At the DFT (r2SCAN) level, MnPo7O16 (C2) shows a bulk modulus of 56 GPa.
At the r²SCAN+rVV10 level, Sc4Sb3Te (No. 65) shows a bulk modulus of 72 GPa.
At the DFT (PBEsol) level, Ti5O9 (C2/m) shows a bulk modulus of 178 GPa.
According to DFT (r2SCAN), zinc gallium oxide (Zn2Ga2O5) (No. 44) has a bulk modulus of 87 GPa.
At the r²SCAN+rVV10 level, TaOCl2 (No. 12) shows a bulk modulus of 49 GPa.
At the r²SCAN+rVV10 level, rubidium barium tin telluride (Rb2BaSnTe4) (No. 18) shows a bulk modulus of 15 GPa.
At the r²SCAN+rVV10 level, sodium silver titanium selenide (NaAg3Ti2Se6) (No. 1) shows a bulk modulus of 51 GPa.
At the r²SCAN+rVV10 level, actinium telluride (AcTe3) (No. 63) shows a bulk modulus of 40 GPa.
According to DFT (r2SCAN), lutetium sulfide (LuS2) (No. 12) has a bulk modulus of 44 GPa.
According to DFT (r2SCAN), calcium tungsten nitride (CaWN2) (No. 11) has a bulk modulus of 218 GPa.
At the DFT (r2SCAN) level, the Mn-Fe-Ni compound Mn3FeNi6 (No. 12) shows a bulk modulus of 169 GPa.
According to r²SCAN+rVV10, Ge2SbAs3 (No. 26) has a bulk modulus of 28 GPa.
According to DFT (PBEsol), chromium tantalum nitride (CrTaN2) (No. 194) has a bulk modulus of 314 GPa.
At the r²SCAN+U level, gadolinium titanium molybdenum oxide (GdTiMoO6) (No. 33) shows a bulk modulus of 180 GPa.
According to DFT (r2SCAN), potassium sodium platinum telluride (KNaPtTe) (No. 59) has a bulk modulus of 26 GPa.
According to r²SCAN+D4, Sc3N2 (P-3m1) has a bulk modulus of 133 GPa.